First-principles data

Crystal	Space group	Case	Method	Remark	Result
Lu3NbO7	Cmcm	-	AK13	-	hole effective mass mh* harmonically averaged over directions 2.954 m_e
MnFeZrSi2	I-4m2	Mo on the Zr site, 1 in 5	r²SCAN	-	energy of substitution 2.67 eV
Sc3NbO	Pm-3m	neutral O vacancy, 40-atom cell, from the pure elements	PBEsol	-	formation energy E_f 6.13 eV
Ca2Ir2Ga(100) slab	Immm	4.0 Å film	PBEsol	-	surface energy per unit area 1.25 J/m2
Hf2V3Fe	R-3m	neutral missing Hf atom, 24-atom cell, from the pure elements	LDA	doubtful: it includes the strain energy of another functional's geometry	formation energy E_f 5.23 eV
CrTiWN3	P3m1	neutral antisite Cr on the W sublattice, 24-atom cell	r²SCAN	doubtful: the cells may be in different spin or electronic states, so their differences needn't come from the stated change	DOS near EF (about ±0.4 eV) 0.389 states/eV per atom; total spin moment ms of the cell 3.92 Bohr magnetons
MgCd4HgTe6	Cm	neutral Te vacancy (site 6 of 6), 36-atom cell	HSE06	-	computed largest spacing between adjacent energy levels near the Fermi level 1.801 eV; computed ε(lowest unoccupied) − ε(highest occupied) 1.801 eV
VRuRhZn	F-43m	-	PBEsol	-	mean atomic volume 13.1 Å³ per atom
delta-Pd2Al3	P-3m1	Cr on the Al site (6-fold site), 1 in 27	PBEsol	-	DOS near EF (about ±0.4 eV) 0.294 states/eV per atom; spin polarisation near the Fermi level 15.94 %; total spin moment ms of the cell 3.923 Bohr magnetons; largest local magnetic moment (spin contribution) 3.367 Bohr magnetons
ThCr2Si2-type BaRh2As2(101) slab	-	3.8 Å film	PBEsol	-	surface energy per unit area 1.10 J/m2
Al2NP	P-4m2	O on the N site, 1 in 8	r²SCAN	-	lattice parameter along the a axis 3.503 Å; cell parameter along the c axis 4.829 Å; doped-site bond distance d_avg, averaged over the 4 nearest neighbours 2.080 Å; relative change in volume per atom 0.090 %
MoSn2	I4/mcm	neutral H interstitial, 24-atom cell	r²SCAN	-	maximum host-atom displacement 0.331 Å
AgSbS(100) slab	Pnma	6.2 Å film	HSE06	-	surface energy per unit area 0.20 J/m2
GaO(001) slab	P4_12_12	9.0 Å film	r2SCAN+SOC	-	surface energy per unit area 1.77 J/m2
cubic CaSiO3 perovskite	Pm-3m	Y substituting for Ca, 7.14% Y	r²SCAN	doubtful: the cell's symmetry or starting geometry may have kept it from a lower structure	computed largest spacing between adjacent energy levels near the Fermi level 4.747 eV
CoPd2Al3	P4/mmm	-	PBEsol+DMFT	-	maximum long-time d-shell magnetic moment in the paramagnetic phase 0.312 Bohr magnetons; instantaneous d-shell moment (maximum over sites) 1.354 Bohr magnetons; quasiparticle mass enhancement 1/Z 1.454
La3AlO	Pm-3m	-	MACE-MPA-0 (machine-learned potential)	-	vL (polycrystal) 4.449 km/s; polycrystalline transverse sound velocity 2.492 km/s; θD from the mean sound velocity 280.9 K
Ba2MgF6(10-10) slab	P-3m1	19.9 Å film	PBEsol	-	VBM depth below vacuum 5.89 eV
HgBiAs	-	thin (11-20)-oriented layer, about 8 Å thick	HSE12s	-	computed Eg 0.84 eV
V4InC2As	P-6m2	(11-20) surface, 7.6 Å film	HSE06	-	workfunction 4.02 eV
LaRuIrB2	I-4m2	Mn on the Ru site, 11.1% Mn	PBEsol	-	DOS near EF (about ±0.4 eV) 0.425 states/eV per atom
Ti6MoCo5	Cmmm	(010) surface, 12.5 Å film	MACE-MPA-0 (machine-learned potential)	-	surface energy per unit area 2.07 J/m2
PtAl4Si(10-10) slab	R-3m	6.1 Å film	N12	-	DOS near EF (about ±0.2 eV) 0.339 states/eV per atom
FrNaH2	P4/nmm	(100) surface, 13.5 Å film	HSE06	-	VBM depth below vacuum 4.19 eV